Formula  Symmetry  Case  Functional  Result  experimental value
Rb2BrI  P4/mmm  -  PBEsol  lattice parameter a 4.220 Å; unit-cell edge length c 8.444 Å; density 4.172 g/cc; mean NN distance 3.625 Å; average nearest-neighbor distance around Rb (CN = 14) 3.898 Å  -
CdGeBr₆  -  sheet  PBEsol  lattice parameter a 6.662 Å; mean NN distance 2.527 Å; z_max − z_min of the atomic positions 2.955 Å; average nearest-neighbor distance around Br (CN = 2) 2.621 Å  -
W2Se3Te  -  sheet  r²SCAN  lattice parameter a 3.376 Å; cell length b 5.836 Å; mean NN distance 2.566 Å; z_max − z_min of the atomic positions 3.536 Å; average nearest-neighbor distance around W (CN = 6) 2.585 Å  -
VNiSi  F-43m  -  PBEsol  lattice parameter a 5.420 Å  -
Ge₃Si  P6₃mc  -  PBEsol  lattice parameter a 3.964 Å; unit-cell edge length c 13.02 Å; density 4.611 g/cc; mean NN distance 2.425 Å; minimum pair distance r_min (H atoms omitted) 2.419 Å  -
chalcopyrite cadmium silicon arsenide  -  Cu_Cd, 1 in every 8 substituted  r²SCAN  lattice parameter a 5.890 Å; unit-cell edge length c 10.86 Å; average distance from the dopant site to its 4 nearest neighbors 2.446 Å; relative variation of the volume per atom -1.891 %  -
Pt₂SSe₂Te  Pm  Bi_Se (site 1 of 2), doped with 25% bismuth  PBE+D3(BJ)  lattice parameter a 4.902 Å; cell length b 3.846 Å; unit-cell edge length c 6.624 Å; average distance from the dopant site to its 3 nearest neighbors 2.745 Å; relative variation of the volume per atom 3.299 %  -
WMoS₂Se₂  Pm  Cl_Se (site 1 of 4), doped with 25% chlorine  r2SCAN+D3(BJ)  lattice parameter a 5.541 Å; cell length b 3.210 Å; unit-cell edge length c 12.80 Å; average distance from the dopant site to its 3 nearest neighbors 2.538 Å; relative variation of the volume per atom -1.184 %  -
CuO (cupric oxide)  P4₂/mmc  -  r²SCAN  lattice parameter a 2.900 Å; unit-cell edge length c 5.132 Å  -
Cd₃HgSe₄  P3m1  Au_Cd (site 1 of 3), 1 in every 12 substituted  PBEsol  lattice parameter a 4.295 Å; unit-cell edge length c 14.12 Å; average distance from the dopant site to its 4 nearest neighbors 2.562 Å; relative variation of the volume per atom -0.863 %  -
cubic calcium fluoride  -  -  PBE  lattice parameter a 5.516 Å; density 3.090 g/cc; mean NN distance 2.388 Å; shortest interatomic distance 2.388 Å  a = 5.46 Å (host lattice for dilute Eu2+ doping), density 3.18 g/cm³ (cubic, 293 K)
Fe₃Co₅  Pmm2  Ru_Fe (site 3 of 3), doped with 8.33% ruthenium  PBE  lattice parameter a 2.840 Å; cell length b 4.011 Å; unit-cell edge length c 8.034 Å; average distance from the dopant site to its 8 nearest neighbors 2.507 Å; relative variation of the volume per atom 0.932 %  -